{"formula": "transition state of the gas-phase protolysis Ir(EtCp)(CO)2 + HI → IrI(CO)2 + EtCpH", "case": "singlet path; EtCpH: 1-ethylcyclopentadiene", "xc": "ωB97X-D3(BJ)", "Ir-C distance (breaking bond) [Å]": 2.23, "Ir-C Mayer bond order (breaking bond)": 1.71, "H-I distance (breaking bond) [Å]": 2.11, "H-I Mayer bond order (breaking bond)": 0.44, "Ir-I distance (forming bond) [Å]": 3.76, "Ir-I Mayer bond order (forming bond)": 0.11}
{"formula": "gas-phase silylation Ir(cod)Cp + SiH4 → Ir(SiH3)(cod) + CpH", "case": "cod: 1,5-cyclooctadiene", "xc": "ωB97X-D3(BJ)", "Ir-C distance (reacting bond in the first reactant) [Å]": 2.19, "Ir-C Mayer bond order (reacting bond in the first reactant)": 1.99, "Hirshfeld charge on the Ir in the first reactant [e]": 0.19, "H-Si distance (reacting bond in the second reactant) [Å]": 1.48, "H-Si Mayer bond order (reacting bond in the second reactant)": 0.96}
{"formula": "transition state of the gas-phase protolysis Ir(cod)Cp + N2H4 → Ir(NH2NH)(cod) + CpH", "case": "singlet path; cod: 1,5-cyclooctadiene", "xc": "ωB97X-D3(BJ)", "Ir-C distance (breaking bond) [Å]": 2.28, "Ir-C Mayer bond order (breaking bond)": 0.92, "H-N distance (breaking bond) [Å]": 1.61, "H-N Mayer bond order (breaking bond)": 0.18, "Ir-N distance (forming bond) [Å]": 2.05, "Ir-N Mayer bond order (forming bond)": 0.74}
{"formula": "transition state of the gas-phase ligand exchange Ir(CH2CHCHCH2)Cp + Al(CH3)3 → Ir(CH2CHCHCH2)(CH3) + Al(CH3)2Cp", "case": "step 2 of the 2-step path with 2S+1 = 1", "xc": "ωB97X-D3(BJ)", "Ir-C distance (bond that the reaction breaks) [Å]": 2.30, "Ir-C Mayer bond order (bond that the reaction breaks)": 0.49, "Al-C distance (bond that the reaction breaks) [Å]": 2.28, "Al-C Mayer bond order (bond that the reaction breaks)": 0.53, "Ir-C distance (bond that the reaction forms) [Å]": 2.19, "Ir-C Mayer bond order (bond that the reaction forms)": 0.55}
{"formula": "reactant complex of the gas-phase ligand exchange Ir(EtCp)(CO)2 + AlCl3 → IrCl(CO)2 + Al(EtCp)Cl2", "case": "singlet spin state", "xc": "ωB97X-D3(BJ)", "Ir-C distance (bond that the reaction breaks) [Å]": 2.22, "Ir-C Mayer bond order (bond that the reaction breaks)": 1.90, "Al-Cl distance (bond that the reaction breaks) [Å]": 2.13, "Al-Cl Mayer bond order (bond that the reaction breaks)": 1.08, "Ir-Cl distance (bond that the reaction forms) [Å]": 3.71, "Ir-Cl Mayer bond order (bond that the reaction forms)": 0.00}